Calculated properties

protolysis reaction Al(CH3)2Cl(g) + (CH3)2NNH2(g) → Al(CH3N(CH3)NH)(CH3)Cl(g) + CH4(g); ωB97X-D3(BJ); molar activation entropy from infinitely separated reactants along the singlet reaction path at 1 bar and 298 K -187.3 J/(mol K); zero-point energy correction to the activation enthalpy from separated reactants (singlet pathway) -4.9 kJ/mol
protolysis reaction HfCl4(g) + (CH3)2NNH2(g) → Hf(CH3N(CH3)NH)Cl3(g) + HCl(g); ωB97X-D3(BJ); molar activation entropy from infinitely separated reactants along the singlet reaction path at 1 bar and 298 K -171.3 J/(mol K); zero-point energy correction to the activation enthalpy from separated reactants (singlet pathway) -7.3 kJ/mol
gas-phase ligand exchange PtH2(CH3)Cp + SiH4 → PtH3Cp + SiH3CH3; ωB97X-D3(BJ); molar activation entropy from infinitely separated reactants along the singlet reaction path at 1 bar and 298 K -158.0 J/(mol K); zero-point energy correction to the activation enthalpy from separated reactants (singlet pathway) 4.5 kJ/mol
gas-phase reaction WH(O)F3 + H2 → WH2(O)F2 + HF; ωB97X-D3(BJ) (ωB97X-V for some structures); molar activation entropy from infinitely separated reactants along the singlet reaction path at 1 bar and 298 K -115.9 J/(mol K); zero-point energy correction to the activation enthalpy from separated reactants (singlet pathway) 13.8 kJ/mol